Simulation summary

formula; space group; case; method; result
TiV3; Cmcm; (001) surface, 8.4 Å film; DFT (PBEsol); density of electronic states g(E) within roughly 0.2 eV on either side of the Fermi level 1.587 states/eV per atom
ordered Mg2PdGa0.5Al0.5; P-6m2; -; DFT (PBEsol); "elastic stiffness c33 116.6 GPa; elastic stiffness c44 45.66 GPa; Voigt-Reuss-Hill Poisson ratio ν_VRH 0.274; polycrystalline longitudinal sound velocity 5.401 km s⁻¹; polycrystalline transverse sound velocity 3.015 km s⁻¹; elastic-constant Debye temperature TD 382.9 K"
ordered CdS0.25Se0.75; Pmm2; phosphorus incorporated on the sulfur sublattice (P_S), 1 in 4; DFT (r2SCAN); substitution energy 2.45 eV
InCuAu2; I4/mmm; -; PET-OMAD-S (machine-learned potential); "elastic stiffness c44 26.40 GPa; Voigt-Reuss-Hill Poisson ratio ν_VRH 0.457; polycrystalline longitudinal sound velocity 3.093 km s⁻¹; polycrystalline transverse sound velocity 0.873 km s⁻¹; elastic-constant Debye temperature TD 116.3 K"